First-principles data

We ran DFT (r2SCAN) on TaRh₆Pt₅ in Cmmm and found that its cell length a is 3.888 Å, its cell length b is 11.63 Å and its unit-cell edge length c is 7.755 Å.